{"formula": "Cs₂SnBr₃I₃", "sg": "Fmm2", "xc": "hybrid DFT (HSE06)", "calculated energy gap [eV]": 1.42, "experiment": "Cs2SnBr3I3 (cubic, Fm-3m): band gap = 1.43 eV"}